With PBE+D3(BJ), we obtain for a two-dimensional crystal of rhombohedral zirconium(I) chloride (ZrCl) (space group R-3m, No. 166) (N = 3 layers) (remark: doubtful) an average DOS within approximately ±0.2 eV of the Fermi level of 0.239 states/eV per atom.
With HSE06@PBE, we obtain for the (11-20) trigonal ordered Ga0.5Al0.5N surface (space group P3m1, No. 156) (4.8 Å thick layer) an electron affinity χ of 3.59 eV.
With PET-OMat-S (machine-learned potential), we obtain for neutral antimony on the arsenic site (Sb_As) in monoclinic In3PAsSb (space group Cm, No. 8) (relative to the pure elements, supercell of 36 atoms) a formation enthalpy of 0.33 eV.
Calculations on tetragonal LaNO4 (space group I41/amd, No. 141) with GGA-PBE (remark: without LO-TO splitting) yield a highest optical phonon frequency at Γ of 840 cm^-1.
Calculations on the (11-20) surface of Ga3Al2P2As3 (space group R3m) (4.0 Å film) with SCAN yield an electron affinity χ of 3.66 eV.
With GGA-PBEsol, we obtain for the (110) cubic NaAgO surface (space group F-43m, No. 216) (7.9 Å thick layer) a workfunction of 3.29 eV.
With MEAM (force field), we obtain for the (110) surface of MnFe2Ni3 (space group Pmmm) (6.1 Å film) a surface energy of 1.83 J m-2.
Calculations on the (0001) α-quartz-type beryllium difluoride surface (5.3 Å thick layer) with LDA yield an ionization energy of 9.14 eV.
With revTPSS, we obtain for a hafnium dopant on a zirconium site (Hf_Zr) in trigonal ZrWC (space group P3m1, No. 156) (1 of 9 replaced) an average DOS within approximately ±0.4 eV of the Fermi level of 0.545 states/eV per atom.
With GGA-PBE, we obtain for a neutral F interstitial in TaNbO5 (space group Pmm2) (28-atom cell, from the pure elements) (remark: doubtful: the run may have ended in a false, metastable or unconverged electronic or spin state) a formation enthalpy of -0.93 eV.
Calculations on the (010) monoclinic ordered Ta0.5Nb0.5P surface (space group Cm, No. 8) (6.7 Å thick layer) with GGA-PBE yield a surface energy of 2.61 J m-2.
With HSEsol, we obtain for the (11-20) surface of InGaPAs (space group P3m1) (6.1 Å film) an electron affinity χ of 4.25 eV.